wurtzite GaN with Mg on 4.17% of the cation sites and Ta on 2.08% of the cation sites, stress-free, one quasi-random Ga45Mg2TaN48 cell / r2SCAN+rVV10 / average Z*_Born(N) for directions perpendicular to c: -2.63 e / mean c-axis Born effective charge of N: -2.78 e
In/Y co-substituted wurtzite AlN with cation-site fractions of 4.17% In and 4.17% Y, zero stress, one Al44In2Y2N48 special quasirandom structure (SQS) / r2SCAN+rVV10 / average Z*_Born(N) for directions perpendicular to c: -2.58 e / mean c-axis Born effective charge of N: -2.73 e
yttrium-doped wurtzite Al0.67Sc0.33N (8.33% of cation sites), (0001) epitaxial film, -3% biaxial strain, alloy modeled by one Al28Sc16Y4N48 SQS / r2SCAN+rVV10 / average Z*_Born(N) for directions perpendicular to c: -2.83 e / mean c-axis Born effective charge of N: -2.93 e
wurtzite AlN with Ca on 25% of the cation sites and Si on 25% of the cation sites, stress-free, one quasi-random Al24Ca12Si12N48 cell / r2SCAN+rVV10 / average Z*_Born(N) for directions perpendicular to c: -2.64 e / mean c-axis Born effective charge of N: -2.70 e
Ca/Ti co-substituted wurtzite GaN with cation-site fractions of 16.7% Ca and 16.7% Ti, (0001) epitaxial film, 0% biaxial strain, alloy modeled by one Ga32Ca8Ti8N48 SQS / r2SCAN+rVV10 / average Z*_Born(N) for directions perpendicular to c: -2.79 e / mean c-axis Born effective charge of N: -2.90 e
Ca/Ti co-substituted wurtzite AlN with cation-site fractions of 8.33% Ca and 8.33% Ti, (0001) epitaxial film, -2% biaxial strain, alloy modeled by one Al40Ca4Ti4N48 SQS / r2SCAN+rVV10 / average Z*_Born(N) for directions perpendicular to c: -2.62 e / mean c-axis Born effective charge of N: -2.78 e
lanthanum-doped wurtzite Al0.67Sc0.33N (8.33% of cation sites), (0001) epitaxial film, -2% biaxial strain, alloy modeled by one Al28Sc16La4N48 SQS / r2SCAN+rVV10 / average Z*_Born(N) for directions perpendicular to c: -2.90 e / mean c-axis Born effective charge of N: -3.01 e
Zn/Ti co-substituted wurtzite GaN with cation-site fractions of 12.5% Zn and 12.5% Ti, zero stress, one Ga36Zn6Ti6N48 special quasirandom structure (SQS) / r2SCAN+rVV10 / average Z*_Born(N) for directions perpendicular to c: -2.72 e / mean c-axis Born effective charge of N: -2.89 e
wurtzite Al0.67Sc0.33N with B on 2.08% of the cation sites, stress-free, one quasi-random Al31Sc16BN48 cell / r2SCAN+rVV10 / average Z*_Born(N) for directions perpendicular to c: -2.75 e / mean c-axis Born effective charge of N: -2.94 e
wurtzite Al0.83Sc0.17N with Ga on 16.7% of the cation sites, stress-free, one quasi-random Al32Sc8Ga8N48 cell / r2SCAN+rVV10 / average Z*_Born(N) for directions perpendicular to c: -2.66 e / mean c-axis Born effective charge of N: -2.81 e
gadolinium-doped wurtzite Ga0.75Sc0.25N (2.08% of cation sites), zero stress, one Ga35Sc12GdN48 special quasirandom structure (SQS) / r2SCAN+rVV10 / average Z*_Born(N) for directions perpendicular to c: -2.79 e / mean c-axis Born effective charge of N: -2.93 e
wurtzite AlN with Ca on 25% of the cation sites and Ge on 25% of the cation sites, stress-free, one quasi-random Al24Ca12Ge12N48 cell / r2SCAN+rVV10 / average Z*_Born(N) for directions perpendicular to c: -2.63 e / mean c-axis Born effective charge of N: -2.70 e
Zn/Zr co-substituted wurtzite GaN with cation-site fractions of 25% Zn and 25% Zr, zero stress, one Ga24Zn12Zr12N48 special quasirandom structure (SQS) / r2SCAN+rVV10 / average Z*_Born(N) for directions perpendicular to c: -2.86 e / mean c-axis Born effective charge of N: -3.05 e
zirconium-doped wurtzite Al0.75Sc0.25N (6.25% of the cation sites) with 2.08% compensating cation vacancies, zero stress, one Al32Sc12Zr3N48 special quasirandom structure (SQS) / r2SCAN+rVV10 / average Z*_Born(N) for directions perpendicular to c: -2.76 e / mean c-axis Born effective charge of N: -2.97 e
lanthanum-doped wurtzite Al0.67Sc0.33N (16.7% of cation sites), (0001) epitaxial film, +2% biaxial strain, alloy modeled by one Al24Sc16La8N48 SQS / r2SCAN+rVV10 / average Z*_Born(N) for directions perpendicular to c: -3.01 e / mean c-axis Born effective charge of N: -3.16 e
Zn/Zr co-substituted wurtzite GaN with cation-site fractions of 8.33% Zn and 8.33% Zr, (0001) epitaxial film, -2% biaxial strain, alloy modeled by one Ga40Zn4Zr4N48 SQS / r2SCAN+rVV10 / average Z*_Born(N) for directions perpendicular to c: -2.68 e / mean c-axis Born effective charge of N: -2.87 e
hafnium-doped wurtzite Al0.75Sc0.25N (6.25% of the cation sites) with 2.08% compensating cation vacancies, (0001) epitaxial film, -1% biaxial strain, alloy modeled by one Al32Sc12Hf3N48 SQS / r2SCAN+rVV10 / average Z*_Born(N) for directions perpendicular to c: -2.74 e / mean c-axis Born effective charge of N: -2.94 e
gallium-doped wurtzite Al0.83Sc0.17N (33.3% of cation sites), zero stress, one Al24Ga16Sc8N48 special quasirandom structure (SQS) / r2SCAN+rVV10 / average Z*_Born(N) for directions perpendicular to c: -2.67 e / mean c-axis Born effective charge of N: -2.82 e
wurtzite AlN with Zn on 16.7% of the cation sites and Si on 16.7% of the cation sites, (0001) film at -3% biaxial strain, one quasi-random Al32Zn8Si8N48 cell / r2SCAN+rVV10 / average Z*_Born(N) for directions perpendicular to c: -2.52 e / mean c-axis Born effective charge of N: -2.66 e
Ca/Hf co-substituted wurtzite GaN with cation-site fractions of 16.7% Ca and 16.7% Hf, (0001) epitaxial film, -2% biaxial strain, alloy modeled by one Ga32Ca8Hf8N48 SQS / r2SCAN+rVV10 / average Z*_Born(N) for directions perpendicular to c: -2.75 e / mean c-axis Born effective charge of N: -2.87 e
wurtzite GaN with Zn on 25% of the cation sites and Si on 25% of the cation sites, stress-free, one quasi-random Ga24Zn12Si12N48 cell / r2SCAN+rVV10 / average Z*_Born(N) for directions perpendicular to c: -2.61 e / mean c-axis Born effective charge of N: -2.72 e
lanthanum-doped wurtzite Al0.75Sc0.25N (8.33% of cation sites), (0001) epitaxial film, +2% biaxial strain, alloy modeled by one Al32Sc12La4N48 SQS / r2SCAN+rVV10 / average Z*_Born(N) for directions perpendicular to c: -2.84 e / mean c-axis Born effective charge of N: -3.02 e
Li/P co-substituted wurtzite GaN with cation-site fractions of 12.5% Li and 12.5% P, zero stress, one Ga36Li6P6N48 special quasirandom structure (SQS) / r2SCAN+rVV10 / average Z*_Born(N) for directions perpendicular to c: -2.54 e / mean c-axis Born effective charge of N: -2.63 e
Be/Hf co-substituted wurtzite GaN with cation-site fractions of 25% Be and 25% Hf, zero stress, one Ga24Be12Hf12N48 special quasirandom structure (SQS) / r2SCAN+rVV10 / average Z*_Born(N) for directions perpendicular to c: -2.75 e / mean c-axis Born effective charge of N: -3.00 e